DFT results

With HSE, we obtain for amorphous indium gallium zinc oxide (In:Ga:Zn = 4:2:3 in atomic ratio) with interstitial fluorine (site where it relaxes to a fluoride ion in the -1 charge state, d(F–Zn) = 2.14 Å, d(F–In) = 2.26, 2.30 Å, E_F = E_C, μ_F = ½E(F2)) (remark: a learned potential made the glass; not checked against measurements; one site in one model) an E_f (q = -1) of -3.38 eV.
With r2SCAN+rVV10, we obtain for the reaction [C2H5O]* + MoOCl4 → Cl* + [C2H5O]MoOCl3 at a full inhibitor layer of ethanol (bound by EtOH → C2H5O* + ½ H2; 6.7 per nm²) on bare TiN(100) (1.78 nm² cell) (remark: not checked against measurements; from a constrained structure, not a true saddle) an energy of the transition state with respect to the separated reactants of 0.11 eV.
Calculations on the gas-phase Pt(CH2CHCH2)2 + Al(CH3)3 ligand-exchange product complex before dissociation into Pt(CH2CHCH2)(CH3) and Al(CH2CHCH2)(CH3)2 (spin-zero state) with ωB97M-V//ωB97X-D3(BJ) (remark: not checked against measurements) yield an enthalpy minus the summed enthalpies of the isolated reactants, all at 298 K of -56.9 kJ mol⁻¹.
With HSE06 on r2SCAN geometries, we obtain for a Zn atom (neighbours O at 1.95, 2.00, 2.00 and 2.08 Å; nearest metal In at 2.97 Å; 2.24 Å from the defect) at an O vacancy (charge +1; the missing O was bonded to 2 In, 1 Ga and 1 Zn; nearest metals Zn at 2.2 Å, In at 2.3 Å, In at 2.3 Å, Ga at 2.5 Å and Zn at 3.3 Å) in amorphous InGaZnO4 (remark: a learned potential made the glass; the structure isn't a minimum in HSE06; it may ionize in a larger cell; this form is never the stable one in HSE06) a local s spin magnetization inside the PAW sphere of 0.007 electrons, an atomic p spin population (PAW sphere) of 0.009 electrons and a spin-up minus spin-down d occupation in the atom's PAW sphere of 0.011 electrons.
With transition-state theory on optB88-vdW//r2SCAN+rVV10, we obtain for the reaction Si2H6 → SiH2(SiH3)* + H* (opening one of the surface's Si-Si bonds) on Si(110) at 1 ML H coverage (one H on every top-layer Si) (surface cell area 1.25 nm², p = 10 Pa) (remark: r2SCAN+rVV10 missed its lab check on sticking probabilities; the product can fall back, so it assumes a further step that takes 1 s; with estimated vibrations) a log10 of the net rate per site in s⁻¹ at 150 °C, ignoring competing reactions of -25.5, a log10 of the net rate per site in s⁻¹ at 250 °C, ignoring competing reactions of -20.5, a log10 of the net rate per site in s⁻¹ at 350 °C, ignoring competing reactions of -18.3 and a log10 of the net rate per site in s⁻¹ at 450 °C, ignoring competing reactions of -17.4.
With B3LYP-D4/C-PCM with no outer waters, we obtain for aqueous [BOF3]²⁻ (tetrahedral, singlet) a d(B–F) of 1.485 angstrom and a r(B-oxo) of 1.355 angstrom.
With harmonic transition-state theory on rev-vdW-DF2, we obtain for the reaction MoCp2Cl* + Al(CH3)3Cl* → Mo(CH3)Cp2Cl* + Al(CH3)2Cl* on Mo(110) (remark: this method missed its lab check on barriers; a pose with a barely broken bond is lower; close to its periodic image, so may depend on the cell's size; the barrier may be far too high, as the path may not begin at the reactant's lowest pose; only an estimate, as no saddle converged) a log10 of the forward rate coefficient in s⁻¹ per surface site at 200 °C, for unit coverages of the reactants of -11.6, a log10 of the forward rate coefficient in s⁻¹ per surface site at 300 °C, for unit coverages of the reactants of -7.6 and a log10 of the forward rate coefficient in s⁻¹ per surface site at 400 °C, for unit coverages of the reactants of -4.8.
With r2SCAN+rVV10, we obtain for vacancy-compensated Er-doped Pca2₁ HfO2, Er on 12.5% of cation sites and vacancies on 3.12% of O sites (relaxed lattice parameters and positions (zero stress), one Hf28Er4O62 SQS, no configurational averaging) a volume per cation of 33.79 Å3 and a mean polar shift of the anions from ideal fluorite positions of 0.242 angstrom.
Calculations on Al0.75Sc0.25N (wurtzite), Y content 16.7% of cation sites ((0001) film, 0% biaxial strain, one Al28Sc12Y8N48 SQS) with DFT-LDA (remark: the same calculation in r2SCAN+rVV10 missed its lab check) yield a k_t² of 25.5 %.
With r²SCAN, we obtain for V_O + N near the interface of a-Al2O3 on a-InGaZnO4 (at a depth of 0.4 Å in amorphous Al2O3 from interface 2) (remark: one site in one model; a metastable level in HSE06; includes a wider rearrangement of the stack; an unsure charge correction; the same calculation in HSE06 missed its lab check) a thermodynamic charge-state transition energy (+4/+3) measured from the valence band top of amorphous InGaZnO4 of 1.11 eV.
With r2SCAN+rVV10, we obtain for a bilayer of H-MoSTe (Te-Mo-S from the bottom) on WSe2 with its upper layer shifted 7/12 of the cell's long diagonal from AbA AcA stacking (sites lettered from the bottom, anions in capitals, strained to a common lattice, AbA BaB is at 1/3) (remark: not checked against measurements) a stacking energy relative to AbA BaB of 33.19 meV per unit cell, a distance from the top atomic plane of the lower layer to the bottom atomic plane of the upper layer of 3.650 angstrom and a potential step ΔV (upper minus lower vacuum) of -1440.2 mV.
Calculations on Li substituting for Ga in wurtzite GaN [P63mc] (charge +1, spin 3/2, about Cs symmetry, nucleus: N with 3 Ga at 1.95 Å and 1 Li at 2.20 Å, with the most spin, mean of 3 alike) with r2SCAN on HSE06 geometries (remark: a lower, rearranged state exists; the ground state is unsure; in a test radical the isotropic part was over 25% off the all-electron value) yield a ¹⁴N isotropic hyperfine coupling constant of 12.3 MHz and an axial part b of the ¹⁴N hyperfine interaction (A∥ = a_iso + 2b) of 8.44 MHz.
Calculations on [Sc(OH)2(H2O)4]⁺(aq) = [Sc(OH)3(H2O)3](aq) + H⁺(aq) with r2SCAN-D4/SMD//B3LYP-D4 with 12 explicit outer waters (remark: the same calculation in ωB97M-V/SMD missed its lab check; the method's mean absolute error on like measurements is 2.6 log units) yield a pK_a at 25 °C of 6.1.
With DD-PBE0 on HSE06 geometries, we obtain for an O vacancy in cassiterite (SnO2) (+1 charge state, S = 1/2, near-C2v symmetry) a net unpaired spin on all oxygen atoms combined of 0.48 electrons and a net unpaired spin on all tin atoms combined of 0.52 electrons.
With HSE06+rVV10 on r2SCAN+rVV10 geometries, we obtain for isolated Mg atom on substrate-free 1T-ZrS2 single layer with a cross-layer S vacancy pair on nearest-neighbour top and bottom sites (as-landed position, N_sheet = 46 with PBC) (remark: the spin state depends on the k-mesh) a HOMO level, with the atom-side vacuum level as zero of -4.87 eV and an E_LUMO − E_vac (atom side) of -4.55 eV.
With HSE06 on r2SCAN geometries, we obtain for an In atom (bonded to 5 O; 3.86 Å from the defect) at an O vacancy holding one H (charge +1; as H on metal; the missing O was bonded to 1 In and 2 Ga; nearest metals Ga at 2.0 Å, In at 2.0 Å, Ga at 2.4 Å, Ga at 3.5 Å and Zn at 3.5 Å) in amorphous In-Ga-Zn oxide (In:Ga:Zn = 2:3:1) (remark: such values missed their lab check, which had only other elements; a learned potential made the glass) a ¹¹⁵In NMR quadrupolar coupling parameter C_Q of 216 MHz.